Computed values

Q: What does PBEsol ΔSCF on r²SCAN+rVV10 geometries give for a C atom (bonded to O and Co, and to Cu of the surface; one of 2 alike) of intact adsorbed Co(CO)3(NO) on pristine Cu(111) (adsorbed at an areal density of 1.14/nm²) (remark: its lab check passed, but had no case like this)?
A: The C 1s BE (vs. E_F, one-point calibration to experiment) is 286.16 eV.

Task: estimate the RPBE ΔSCF on r²SCAN+rVV10 geometries result for a C atom (bonded to H, 2 C and Mg; one of 2 alike) of intact adsorbed MgCp2 on bare W(110) (coverage 0.88 per nm²) (remark: its lab check passed, but had no case like this; partly dissociated, with a bond stretched by over 18%).
Answer: C 1s BE (vs. E_F, one-point calibration to experiment) 284.28 eV

Task: estimate the r²SCAN ΔSCF on r²SCAN+rVV10 geometries result for a C atom (in C6H7; bonded to 3 C, and to Ni of the surface) of reacted Pt(MeCp)Me3 (split into C2H6Pt (on Ni and Si), C6H7 (on Ni and Si) and CH3 (on Si)) on bare NiSi(010), in the setting Pnma, whose b is the shortest axis (coverage 0.89 per nm²) (remark: its lab check passed, but had no case like this; the thin slab distorts; the surface is metastable, as it has a lower form; other products may be lower).
Answer: C 1s BE (vs. E_F, one-point calibration to experiment) 284.55 eV

Q: What does PBEsol ΔSCF on r²SCAN+rVV10 geometries give for a C atom (bonded to H and 2 C, and to Ga of the surface) of intact adsorbed acetylacetone (enol) on bare GaN (10-10) substrate (adsorbed at an areal density of 1.01/nm²) (remark: its lab check passed, but had no case like this; at best metastable, as a reacted form is lower)?
A: The BE(C 1s) relative to E_vac of the surface prior to adsorption (single-line experimental calibration) is 289.37 eV.

Task: estimate the r²SCAN ΔSCF on r²SCAN+rVV10 geometries result for a C atom (in CH3O3Zn; bonded to 3 H and O) of the adsorbed product of the step O-ZnMe* + O3 → O-Zn(OOOMe)* (earlier: ZnMe2 binds at O-H and loses Me as CH4) on OH-terminated α-cristobalite SiO2(101) bearing 4.9 single Si–OH groups per square nanometer (adsorbed at an areal density of 0.61/nm²) (remark: its lab check passed, but had no case like this; the product may have lower forms).
Answer: BE(C 1s) relative to E_vac of the surface prior to adsorption (single-line experimental calibration) 292.48 eV

Q: What does HSE06 ΔSCF on r²SCAN+rVV10 geometries give for a C atom (in C5HF6O2; bonded to O and 2 C; one of 2 alike) of reacted hexafluoroacetylacetone (enol) (split into C5HF6O2 (on Mg) and H (on O)) on bare MgO (100) substrate (adsorbed at an areal density of 0.71/nm²) (remark: its lab check passed, but had no case like this; other products may be lower; less sure, as electrons probably drifted into a level that the hole pulls down)?
A: The BE(C 1s) relative to E_vac of the surface prior to adsorption (single-line experimental calibration) is 292.50 eV.

Task: estimate the r²SCAN ΔSCF on r²SCAN+rVV10 geometries result for a C atom (in C7H5CoO2; bonded to O and Co, and to N of the surface) of reacted CoCp(CO)2 (turned into C7H7CoNO2 (with NH2 from the slab, on Hf)) on aminated monoclinic HfO2(001) (bridging NH2: 3.8 nm⁻², bridging OH: 3.8 nm⁻²) (adsorbed at an areal density of 0.95/nm²) (remark: its lab check passed, but had no case like this; the surface is metastable, as it has a lower form; other products may be lower; less sure, as electrons probably drifted into a level that the hole pulls down).
Answer: BE(C 1s) relative to E_vac of the surface prior to adsorption (single-line experimental calibration) 291.52 eV

Q: What does RPBE ΔSCF on r²SCAN+rVV10 geometries give for a C atom (in C2H5; bonded to 2 H and C, and to Ti of the surface; one of 2 alike) of the adsorbed product of the step ZnEt* → Zn* + Et* (earlier: ZnEt2 dissociates at its bond to Et) on bare TiN (100) substrate (adsorbed at an areal density of 0.86/nm²) (remark: its lab check passed, but had no case like this; the product may have lower forms)?
A: The C 1s BE (vs. E_F, one-point calibration to experiment) is 283.29 eV.